| crystal | symmetry | case | functional | remark | electron affinity (EA) [eV] |
|---|---|---|---|---|---|
| Cs2KI3(11-20) slab | P-3m1, No. 164 | 10.5 Å thick layer | HSE12 | - | 1.38 |
| Cu2CdGeS3Te(0 1 0) slab | Cm, No. 8 | 11.9 Å thick layer | HISS+SOC | - | 4.10 |
| Ga2Al2NP3(0 1 0) slab | Cm, No. 8 | 7.3 Å thick layer | WC | - | 3.99 |
| YTeBr | Pmmn, No. 59 | sheet, number of layers: 1 | mBEEF | - | 4.03 |
| Cd2OTe(1 1 0) slab | I-42d, No. 122 | 4.1 Å thick layer | PBEsol | - | 3.82 |
| VCoNi2Si5(1 0 0) slab | Imm2, No. 44 | 3.8 Å thick layer | r²SCAN | - | 4.53 |
| Ca2PF(0 1 0) slab | Pmmn, No. 59 | 10.6 Å thick layer | PBEsol | - | 2.25 |
| Al3PAs2(1 0 0) slab | Cmc21, No. 36 | 11.9 Å thick layer | TASK | - | 3.34 |
| PbHfO3(1 1 0) slab | C2/m, No. 12 | 11.2 Å thick layer | rev-vdW-DF2 | - | 2.49 |
| RbHgTlCl6(11-20) slab | P312, No. 149 | 10.2 Å thick layer | HSE06 | - | 4.82 |
| Zn2ZrF8(0 0 1) slab | C2/m, No. 12 | 8.5 Å thick layer | HSE06 | - | 2.69 |
| Cs2MgSnTe4 | I-42m | (100) surface, 4.5 Å film | TASK | - | 3.05 |
| Ba2CaTeO6 | - | (110) film, t ≈ 12 Å, outermost O atoms replaced with Se | PBEsol | - | 3.97 |
| MnZnF4 | P21/c | (010) surface, 4.8 Å film | SOGGA | not the ground state | 4.15 |
| ordered W0.5Mo0.5STe | P2/m, No. 10 | sheet, 3L | optB88-vdW | doubtful | 3.46 |
| TiMo4S8Se2 | - | sheet | LDA | doubtful | 5.90 |